Simulation summary

gas-phase H₂ activation by Pt(CH₃)₂(CO)₂ through oxidative addition to yield PtH₂(CH₃)₂(CO)₂ by ωB97X-D3(BJ) => Hirshfeld charge on the Pt in the product 0.35 e
the gas-phase oxidative addition Pt(CH3)2 + CH3CH2I → Pt(C2H5)(CH3)2I by ωB97X-D3(BJ) => Hirshfeld charge on the Pt in the product 0.46 e